PET-OMat-S (machine-learned potential) predicts that monoclinic indium gallium nitride InGa5N6 (space group Cm, no. 8) (-1% biaxial strain in the (001) plane) has a volume of 12 Å³ per atom.

SevenNet-l3i5 (machine-learned potential) gives InAlSb2 (space group Pmn21) (+0.75% biaxial strain in the (100) plane) a volume of 33 Å³ per atom.

PBE gives tetragonal yttrium scandium indium nitride YSc2InN4 (space group P4mm, no. 99) a calculated smallest direct gap of 0.453 eV.

PET-OMAD-S (machine-learned potential) predicts that trigonal ordered In0.375Al0.625N (space group P3m1, no. 156) has a volume of 12 Å³ per atom.

PET-OMat-S (machine-learned potential) predicts that InGaAlSb3 (space group Imm2) (+2% biaxial strain in the (100) plane) has an energy relative to the unstrained cell of 6.801 meV/atom and a mean in-plane stress, positive in tension of 1.655 GPa.

PBE predicts that hcp Au (space group P63/mmc, no. 194) (remark: doubtful) has a density of states within about 0.2 eV of the Fermi level of 0.314 states/eV per atom.

CHGNet 0.3.0 (machine-learned potential) gives Be2C (space group Fm-3m) (-1.5% uniaxial strain along [110]) an energy relative to the unstrained cell of 0.138 meV/atom and a uniaxial stress, positive in tension of -0.453 GPa.

PET-OMat-S (machine-learned potential) gives AlO3Y perovskite (-2% uniaxial strain along [001]) an energy relative to the unstrained cell of 3.577 meV/atom and a uniaxial stress, positive in tension of -5.447 GPa.

LDA gives a sheet of Y2CNIBr (remark: doubtful) a work function of 4.9 eV.

PBE+D3(BJ) predicts that rhombohedral cobalt nickel oxide CoNiO4 (space group R-3m, no. 166) (-1.5% uniaxial strain along [11-20]) has a mean transverse strain of 0.398 %.

revTPSS predicts that tetragonal Co2PdPtCu4 intermetallic (space group P4mm, no. 99) has a volume of 12 Å³ per atom.

PET-OMAD-S (machine-learned potential) predicts that monoclinic Al6As2N3P (space group Cm, no. 8) has a formation energy of -0.7 eV per atom.

SevenNet-0 (machine-learned potential) gives rhombohedral ordered In0.5Ga0.5AlO3 (space group R32, no. 155) (R32 order with 0% unlike pairs) a formation energy of -2.3 eV per atom.

r2SCAN gives monoclinic TaW3Mo2 intermetallic (space group Cm, no. 8) (-1% uniaxial strain along [010]) a longest distance from Mo to its first shell of neighbours of 2.774 Å and a mean transverse strain of 0.310 %.

LDA predicts that tetragonal zirconium selenide ZrSe2 (space group I41/amd, no. 141) has a formation energy of -1.2 eV per atom.

r2SCAN predicts that tetragonal ordered ZnS0.8Se0.2 (space group I-4m2, no. 119) (-2.4% biaxial strain in the (001) plane) has a strain normal to the (001) plane of 2.832 %.

PET-MAD-S 1.6+D3(BJ) (machine-learned potential) predicts that orthorhombic ordered Hg0.25Mg0.75S0.5Se0.5 (space group Pmm2, no. 25) has a shear modulus (Hill average) of 17.64 GPa, a Young's modulus (Hill average) of 47.67 GPa, a Poisson's ratio (Hill average) of 0.351, a longitudinal speed of sound in a polycrystal of 4.314 km/s, a transverse speed of sound in a polycrystal of 2.066 km/s and an elastic Debye temperature of 236.9 K.

PBE predicts that a freestanding sheet of CCl4OSc4 has a work function of 4.3 eV.

GW (G₀W₀@LDA) predicts that trigonal Mg3SSe2 (space group P3m1, no. 156) has a calculated band gap of 3.7 eV.

PBE gives orthorhombic IK2MnP (space group Ima2, no. 46) (remark: not the ground state) a largest spin moment on one atom of 3.963 μB.

PBE predicts that cubic ordered Sr0.5Ba0.5RuO3 (space group Fm-3m, no. 225) (-4.5% biaxial strain in the (001) plane, other dimensions held) has a calculated band gap of 0.0 eV.

MACE-MPA-0 (machine-learned potential) predicts that orthorhombic PSbSnZn (space group Pmm2, no. 25) (remark: without LO-TO splitting) has a highest zone-center phonon frequency of 285 cm⁻¹.

PET-OMat-S (machine-learned potential) gives rhombohedral iron cobalt silicide FeCoSi4 (space group R-3m, no. 166) an elastic constant C44 of 52.71 GPa.

PET-OMAD-S (machine-learned potential) predicts that hexagonal niobium arsenide NbAs (space group P63/mmc, no. 194) has a formation energy of -0.5 eV per atom.